| Compound | Space group | Case | Functional | Volume [Å³ per atom] |
|---|---|---|---|---|
| ZnAlPS | R3m, no. 160 | ε_biax = +2% in the (10-10) plane | PBEsol | 20.3 |
| Al3AsSb2 | I-4m2, no. 119 | - | PBEsol+D3(BJ) | 26.2 |
| Sc2Rh4CuPtB2 | I4/mmm, no. 139 | - | mBEEF | 13.6 |
| Sc2C3N6 | C2/m, no. 12 | - | MS1 | 11.1 |